Calculated properties

compound  space group  case  method  remark  result
gas-phase reaction Ru(C2H5)Cp(CO)2 + cyclo[CH2SiH2CH2SiH2] → Ru(CH2SiH2CH2SiH2CH2CH3)Cp(CO)2  -  second reactant: a molecular model of a carbosilane ring of two Si; surface modeled: a low-k organosilicate  transition-state theory with Eckart tunneling on ωB97M-V//ωB97X-D3(BJ)  not checked against measurements; part of the path wasn't followed, so the barrier may be higher  log10 of the reaction probability per collision (100 °C, high-pressure limit) -37.9; log10 of the reaction probability per collision (200 °C, high-pressure limit) -31.2; log10 of the reaction probability per collision (300 °C, high-pressure limit) -26.8; log10 of the reaction probability per collision (400 °C, high-pressure limit) -23.7
a vacancy of N in free-standing monolayer h-BN  -  -  dielectric-dependent range-separated hybrid r²SCAN  -  highest stable charge 1 e; lowest stable charge -1 e
TiBr₄* + Al* → TiBr₃* + AlBr* on Al-terminated Al₃Ti(110)  -  -  r²SCAN+rVV10//rev-vdW-DF2  this method puts whole depositions too far uphill; may include the slab's own magnetism; the program warned about an electronic state  reaction energy (each species adsorbed separately) -0.15 eV
bare Cu(111)  -  reaction PhCOOH → C7H5O2* + H* (by O-H scission; PhCOOH = benzoic acid), 0.88 nm² cell  optB88-vdW//r²SCAN+rVV10  r2SCAN+rVV10 missed its lab check on barriers  activation barrier (from the adsorbed state) 0.85 eV; transition-state energy (relative to the separated reactants) 0.02 eV
zinc-blende GaAs  F4̄3m  diffusion of gallium-site zirconium via gallium vacancies, path: the lowest for long-range travel, charge -2  GGA-PBEsol  a rival form or path lies close; the same calculation in r2SCAN missed its lab check  lowest principal value of the saddle's elastic dipole less the ground state's orientation average (positive if it expands the crystal) -0.7 eV; middle principal value of the saddle's elastic dipole less the ground state's orientation average (positive if it expands the crystal) 3.3 eV; highest principal value of the saddle's elastic dipole less the ground state's orientation average (positive if it expands the crystal) 7.6 eV
Co_4 cluster on a 1T-HfS₂ monolayer  -  lowest flat-lying form  r²SCAN+rVV10  the flat form isn't level  shortest Co-Co distance within the cluster 2.30 Å; shortest distance to a surface S atom 2.14 Å; net Bader charge on the cluster 0.74 e; net Hirshfeld spin moment on the cluster 4.7 μB; adhesion energy against the free cluster frozen in this shape (positive if bound) 8.24 eV
Ga substituting for one Ru atom at a depth of 2.1 Å in Al/Ru-terminated RuAl(110)  -  -  r²SCAN+rVV10 on rescaled rev-vdW-DF2 geometries  the same calculation in rev-vdW-DF2 missed its lab check on pure metals; the slab may have a lower magnetic state  substitution energy (Ga taken from gaseous GaH3 minus 3/2 H2, Ru returned to solid Ru) -1.44 eV; segregation energy (from the like site 4.2 Å deep, negative if this site is favored) -0.34 eV
clean α-Al₂O₃(0001)  -  F atom (in C2F3O2; bonded to C, and to Al of the surface) of reacted CF3COOH (split into C2F3O2 (on Al) and H (on O)), coverage 0.73 per nm²  r²SCAN ΔSCF on r²SCAN+rVV10 geometries  its lab check passed, but had no case like this; other products may be lower  core-level F 1s binding energy (from the vacuum level of the adsorbate-free surface, calibrated to one measured line) 693.67 eV
gaseous Si(CH3)3(OC(CF3)(CHC(CF3)(O)))  -  10 Pa in 100 Pa of N2  unimolecular rate theory on ωB97M(2)//PBE0-D3(BJ)  the same calculation in ωB97M-V missed its lab check on main-group rates; faster routes may be missing  log10 of an upper bound on the total one-step unimolecular decomposition rate in s⁻¹ (100 °C) -4.7; log10 of an upper bound on the total one-step unimolecular decomposition rate in s⁻¹ (200 °C) 0.0; log10 of an upper bound on the total one-step unimolecular decomposition rate in s⁻¹ (300 °C) 3.0; log10 of an upper bound on the total one-step unimolecular decomposition rate in s⁻¹ (400 °C) 5.2; temperature at which an upper bound on the total one-step unimolecular decomposition rate reaches 0.01 s⁻¹ 150 °C
electron-impact dissociative attachment of IrOCl₄ gas forming IrOCl₃ and Cl⁻  -  -  PBE0-D3(BJ)//ωB97X-D3(BJ)  not checked against measurements  thermochemical threshold energy at 0 K -2.01 eV
rutile TiO₂ with 1 B_Ti and 1 H_i per 8-f.u. cell  -  lowest arrangement found, stress-free, space group P1, the ideal rutile cell's axes a ≤ b  GGA-PBEsol  the same calculation in PBEsol on the r2SCAN+rVV10 structure missed its lab check  optical permittivity along a 6.25; optical permittivity along b 6.19; optical permittivity along c 7.36
acetylacetone (enol) adsorbed on bare rutile TiO2(110)  -  coverage 0.87 per nm², intact  HSE06-D3//r²SCAN+rVV10  depends on the slab's thickness; at best metastable, as a reacted form is lower in r2SCAN+rVV10  adsorption energy (negative if bound) -1.70 eV
zinc-blende GaP  F4̄3m  point defect Al_Ga, neutral, 1e20 defects/cm³  r²SCAN + T-matrix and Boltzmann transport  this method missed its lab check  lattice thermal conductivity at 200 K 116 W/(m K); lattice thermal conductivity at 400 K 57.5 W/(m K); lattice thermal conductivity at 600 K 36.9 W/(m K)
interstitial H in amorphous Ga-Zn oxide (Ga:Zn = 1:1)  -  mean over sites  HSE06 (relaxed in HSE06)  a learned potential made the glass; probably too shallow; leaves out levels buried in the valence band, so may be too shallow  filled Kohn-Sham level of H relative to the conduction band minimum (charge -1) -2.43 eV
HF-modified Si(100) (5.1 HF nm⁻² added to the bare p(2×2) buckled-dimer surface)  -  recoil ejection of H from the surface, kick along the outward normal to the H atom, which has 1 H-Si bond to the surface and is outermost, 1.18 nm² cell at 0 K  HSE06 on r²SCAN geometries  the same calculation in r2SCAN missed its lab check on differences between elements' cohesive energies  frozen-atom removal energy (to take neutral H far away with every atom frozen) 3.49 eV
fcc copper (110) substrate with a thin melt-quenched tantalum overlayer  -  layer of 26 atoms per nm², mean of 2 samples, 108 Å² surface cell  LAK + Boltzmann transport  the same calculation in r2SCAN missed its lab check; a learned potential made the layer; so thin a layer can crystallize, which makes the result depend on the cell  diffuseness 1 - p of electron scattering (share of drift momentum lost, 0 if specular) 1.000; added resistivity times thickness per surface of a thick film (averaged over current directions) 13.19 μΩ cm nm; added resistivity times thickness per surface of a thick film (current along [1-10]) 13.13 μΩ cm nm; added resistivity times thickness per surface of a thick film (current along [001]) 13.25 μΩ cm nm